First-principles data

optB88-vdW//rev-vdW-DF2 gives SiH3SiHSiH3* dissociation into SiH3SiH* and SiH3* on the Ni/Si-terminated NiSi(111) surface (remark: not checked against measurements) an energy of reaction with all species adsorbed separately of -0.52 eV. rev-vdW-DF2//r2SCAN+rVV10 gives the reaction O-H* + Ru(tmm)(CO)3 → O-Ru(CO)3(tmm·H)* (Ru(tmm)(CO)3 = tricarbonyl(trimethylenemethane)ruthenium) at a full inhibitor layer of 3-hexyne (bound by hexyne + H* → C6H11*; 3.0 per nm²) on hydroxylated m-ZrO2(-111) with 4.5 bridging OH/nm² (1.33 nm² of surface per supercell) (remark: not checked against measurements) a reaction energy from the separated reactants to the adsorbed products of 2.60 eV. RPBE//rev-vdW-DF2 predicts that the reaction Ru(CH2CHCHCH2)(PhEt)* + O* → Ru(CH2CHCHCH)(PhEt)* + OH* on Ru(0001) (PhEt: ethylbenzene) (remark: this method puts whole depositions too far uphill) has an energy of reaction with all species adsorbed separately of -0.47 eV. rev-vdW-DF2 gives Ir–CH2CHCCH2 bond cleavage in adsorbed Ir(CH2CHCCH2), giving Ir* + CH2CHCCH2*, on Ir(111) (remark: this method puts whole depositions too far uphill) an energy of reaction with all species adsorbed separately of -0.07 eV.